First-principles data

- LaAlO3 (Imma), T/K = 600: r²SCAN cubic-to-harmonic force ratio in percent at classical thermal displacements 16, four-phonon percentage of the total scattering rate of heat-carrying phonons 16, percentage of κ_lat carried by phonon coherences 18
- Ba2MgZrS5 (Cmc21), at 300 K: r2SCAN+rVV10 cubic-to-harmonic force ratio in percent at classical thermal displacements 20, four-phonon percentage of the total scattering rate of heat-carrying phonons 8, percentage of κ_lat carried by phonon coherences 13
- Pd9Si2 (Pnma), T/K = 300: r²SCAN cubic-to-harmonic force ratio in percent at classical thermal displacements 20, four-phonon percentage of the total scattering rate of heat-carrying phonons 8, percentage of κ_lat carried by phonon coherences 34
- KFeS2 (C2/c), T/K = 300: r²SCAN cubic-to-harmonic force ratio in percent at classical thermal displacements 21, four-phonon percentage of the total scattering rate of heat-carrying phonons 20, percentage of κ_lat carried by phonon coherences 10